## the intermediate in the aqueous cleavage of the Ti-N bond of Ti(OH)3-NHTi(OH)3 (a cluster model of the oxidised surface of a nitride of Ti) by HBr, 3 further explicit waters, etchant at 1 mol/L, its parts already together, a path on which the metal first binds the new group; at this point: with the bond whole and a new group other than water on the metal
ωB97M-V/SMD//B3LYP-D4 results
Ti-N Wiberg bond order (bond to the leaving group): 0.44
IAO charge on the central Ti atom: 1.30 e
q_IAO(leaving N): -0.93 e
Wiberg bond index of the newly formed Ti–Br bond: 0.59

## third transition state in the aqueous cleavage of the Ti-N bond of Ti(OH)3-NH2 (a cluster model of the oxidised surface of a nitride of Ti) by H2O2 (keeping its O-O bond), 3 further explicit waters, etchant at 1 mol/L, a path on which the metal first binds the new group; at this point: Ti-O forms and H transfer
ωB97M-V/SMD//B3LYP-D4 results
Ti-N Wiberg bond order (bond to the leaving group): 0.35
IAO charge on the central Ti atom: 1.49 e
q_IAO(leaving N): -0.77 e
WBI(Ti–O, forming): 0.49

## intermediate in the aqueous cleavage of the Ti-N bond of TiF3-NH2 (a cluster model of the oxidised surface of a nitride of Ti) by HF with H3O⁺, 3 further explicit waters, etchant at 1 mol/L, its parts already together, a path on which the metal first binds the new group; at this point: with the bond whole and a new group other than water on the metal
ωB97M-V/SMD//B3LYP-D4 results
Ti-N Wiberg bond order (bond to the leaving group): 0.38
IAO charge on the central Ti atom: 1.66 e
q_IAO(leaving N): -0.79 e
Wiberg bond index of the newly formed Ti–O bond: 0.36

## the first intermediate in the aqueous cleavage of the Ti-N bond of Ti(OOH)(OH)2-NHTi(OH)3 (a cluster model of titanium nitride in peroxide) by H3PO4, 3 further explicit waters, etchant at 1 mol/L, a path on which the metal first binds the new group; at this point: with the bond whole and a new group other than water on the metal
ωB97M-V/SMD//B3LYP-D4 results
Ti-N Wiberg bond order (bond to the leaving group): 0.42
IAO charge on the central Ti atom: 1.38 e
q_IAO(leaving N): -0.93 e

## the second transition state in the aqueous cleavage of the Ti-N bond of Ti(OH)3-NHTi(OH)3 (a cluster model of the oxidised surface of a nitride of Ti) by HO2⁻ (keeping its O-O bond), 3 further explicit waters, etchant at 1 mol/L, a path on which the metal first binds the new group; at this point: 2 H transfers
ωB97M-V/SMD//B3LYP-D4 results
Ti-N Wiberg bond order (bond to the leaving group): 0.40
IAO charge on the central Ti atom: 1.37 e
q_IAO(leaving N): -0.96 e

## third transition state in the aqueous cleavage of the Ti-N bond of Ti(OH)3-NH2 (a cluster model of the oxidised surface of a nitride of Ti) by H3PO4, 3 further explicit waters, etchant at 1 mol/L, a path on which the metal first binds the new group; at this point: Ti-N breaks and H transfer
ωB97M-V/SMD//B3LYP-D4 results
Ti-N Wiberg bond order (bond to the leaving group): 0.08
IAO charge on the central Ti atom: 1.48 e
q_IAO(leaving N): -0.86 e

## transition state in the aqueous cleavage of the Ti-N bond of Ti(NH2)3-NHTi(NH2)3 (a cluster model of a nitrogen-rich nitride of Ti) by HCl, 3 further explicit waters, etchant at 1 mol/L, its parts already together, direct path with no adduct; at this point: Ti-Cl forms and Ti-N breaks
ωB97M-V/SMD//B3LYP-D4 results
Ti-N Wiberg bond order (bond to the leaving group): 0.04
IAO charge on the central Ti atom: 1.38 e
q_IAO(leaving N): -0.92 e

## transition state in the aqueous cleavage of the Ti-N bond of Ti(OH)3-NHTi(OH)3 (a cluster model of the oxidised surface of a nitride of Ti) by OH⁻, 3 further explicit waters, etchant at 1 mol/L, hydrolysis; at this point: Ti-N breaks and H transfer
ωB97M-V/SMD//B3LYP-D4 results
Ti-N Wiberg bond order (bond to the leaving group): 0.06
IAO charge on the central Ti atom: 1.50 e
q_IAO(leaving N): -0.97 e